Calculated properties

Mn2CoAl3 (P4/mmm), (001)-plane biaxial strain: +1.5% / r2SCAN-L / net magnetic moment μ: 0.77 μB/atom